Calculated properties

O vacancy with added NH near the interface of amorphous HfO2 on amorphous In2O3, 0.6 Å into the amorphous In2O3 from interface 1 / DFT (r2SCAN) (remark: one site in one model; a metastable level in HSE06; the glass itself may hold the carrier; the same calculation in HSE06 missed its lab check) / trap energy ET − EV for the +1/0 transition, with respect to the a-In2O3 valence band 0.26 eV
AlAs grown pseudomorphically on GaAs(001), As atom (bonded to 2 Al at 2.45 Å and 2 Ga at 2.46 Å; 0.7 Å into the GaAs from the interface) in a stack / HSE06 ΔSCF (remark: atoms' shifts narrowly missed their lab check; one small model of the interface) / As 3d XPS peak shift toward higher binding energy from the average position inside the GaAs -0.09 eV
gas-phase EI fragmentation pathway GaI2 + e⁻ → GaI + I⁺ + 2e⁻ / ωB97M-V//ωB97X-D3(BJ) (remark: not checked against measurements) / thermochemical threshold at 0 K 11.25 eV
an O vacancy near the interface of amorphous SiO2 on amorphous InGaZnO4, 3.0 Å into the amorphous SiO2 from interface 2, at a site bonded to 2 Si / hybrid DFT (HSE06) (remark: one site in one model; not converged with the cell's size; this method missed its lab check) / disproportionation energy U_eff for 2 D^q → D^(q+1) + D^(q−1), q = +1 -3.36 eV
D019 Ni3Sn, r2SCAN structure / r²SCAN + SOC + Boltzmann transport with a constant mean free path (remark: not checked against measurements) / [ρ(B) − ρ(0)]/ρ(0) (orbital, B ⊥ J, mean of three axes, Bλ = 100 T nm) 1.3 % / [ρ(B) − ρ(0)]/ρ(0) (orbital, B ⊥ J, mean of three axes, Bλ = 1000 T nm) 34 % / orbital magnetoresistance with field parallel to current (average of three axes, B times mean free path = 100 T nm) 0.51 % / orbital magnetoresistance with field parallel to current (average of three axes, B times mean free path = 1000 T nm) 13 %
a free-standing (010) film of 6 cation layers cut from monoclinic (P21/c) HfO2, at -3% biaxial strain, bare / HSE06 on r²SCAN+rVV10 geometries (remark: not checked against measurements) / surface energy σ (mean of both faces, relative to the equally strained crystal) 1.40 J/m2 / energy difference ΔE relative to the undeformed monoclinic (P21/c) bulk crystal 433.4 meV per cation / bulk energy difference ΔE (equally strained parent crystal minus unstrained monoclinic P21/c) 71.6 meV per cation / size of the vacuum-level shift from one face to the other 0.00 eV
MoCpN adsorbed on Mo(110) / rev-vdW-DF2 / net QTAIM charge on the adsorbate -1.64 e / adsorption-induced work function change at a coverage of one adsorbate per 1.12 nm² -0.82 eV / ω_max of the adsorbate (harmonic) 3113 cm^-1
TiSi2 (Fddd), Br trapped at a vacancy of Ti, Br next to 4 Ti and 10 Si, one Si atom moved from its own site to a site of Ti / r²SCAN+rVV10 on rescaled r²SCAN geometries (remark: not checked against measurements) / binding energy of interstitial bromine to the vacancy excluding ZPE (positive for attraction) 2.61 eV / trapping energy of interstitial bromine at the vacancy (positive if trapping is favourable, including r2SCAN zero-point energy) 2.61 eV
second intermediate in the aqueous cleavage of the Si-O bond of SiH(OSiH3)2-OSiH3 (a cluster model of hydrogen silsesquioxane) by acid hydrolysis with H3O⁺, 3 further explicit waters, etchant at 1 mol/L, associative path; at this point: adduct / ωB97M-V/SMD//B3LYP-D4 / Si–O(leaving group) Wiberg bond index 0.35 / IAO charge on the central Si atom 1.64 e / partial charge on the leaving oxygen from intrinsic atomic orbital analysis -0.84 e
the gas-phase ligand exchange BBr3 + Al(CH3)3 → BBr2CH3 + Al(CH3)2Br / r²SCAN-D4//ωB97X-D3(BJ) (remark: not checked against measurements) / ΔH‡(298 K) relative to separated reactants on the singlet surface -1.1 kJ mol⁻¹
gaseous MoCpBr, name: bromo(cyclopentadienyl)molybdenum / CCSD(T)//ωB97X-D3(BJ) (remark: not checked against measurements) / first vertical ionization energy 6.77 eV / adiabatic ionization potential 6.58 eV / vertical electron affinity (VEA) 1.03 eV / AEA 1.09 eV / vertical detachment energy (VDE) of the anion 1.07 eV
Pt(111) with 0.9 Br per nm² on its terrace, etch step *PtBr + *Br → PtBr2(g) (the Pt is an adatom, and takes Br from the terrace), 1.07 nm² cell / r²SCAN+rVV10 (remark: not checked against measurements; its electronic state is in doubt) / reaction energy with the products still adsorbed -0.10 eV
the gas-phase abstraction Ir(MeCp)(cod) + OH → Ir(cyclo[CH2CH2CHCHCH2CHCHCH])(MeCp) + H2O, cod: 1,5-cyclooctadiene / PW6B95-D3(BJ)//ωB97X-D3(BJ) (remark: the same calculation in ωB97M-V missed its lab check on activation energies) / ΔH‡ (298 K, doublet path, vs. separated reactants) -31.4 kJ mol⁻¹
gas-phase reaction InMe2(NEtMe) → InHMe2 + MeN=CHMe / PBE0-D3(BJ) / size of the imaginary frequency along the reaction coordinate at the transition state 756 cm^-1 / d(C-H) of the breaking bond in the transition state 1.648 Å / d(In-N) of the breaking bond in the transition state 2.288 Å / dTS(In-H), forming bond 1.930 Å
amorphous InGaZnO4 (cooled at 270 K/ps), O atom (bonded to 1 In and 2 Ga; to 1 In, 2 Ga and 1 Zn without the defect; 3.03 Å from the defect) at an O vacancy (charge 0; the missing O was bonded to 2 In and 1 Ga; nearest metals Ga at 1.6 Å, In at 1.7 Å, In at 2.5 Å, In at 3.5 Å and In at 3.5 Å) / DFT (r2SCAN) (remark: such values missed their lab check; a learned potential made the glass) / ¹⁷O quadrupole coupling constant (C_Q) 2.94 MHz / ηQ 0.21
amorphous Ta2O5 with 4.7 OH per nm², reaction O-[C5H13O2Si]* + MoO2Cl2 → O-MoO2Cl* + [C5H13O2Si]Cl at a full inhibitor layer of trimethoxy(propyl)silane (bound by Si(nPr)(OMe)3 + H* → SiC5H13O2* + CH4O; 1.6 per nm²), less one molecule per cell,, 1.27 nm² cell, gas at 10 Pa / transition-state theory on optB88-vdW//r²SCAN+rVV10 (remark: not checked against measurements; an unconfirmed saddle; one patch of a glass that a learned potential made; the slab has a lower form; with estimated vibrations) / log10 of the forward rate constant from the adsorbed state (s⁻¹) at 400 °C -2.2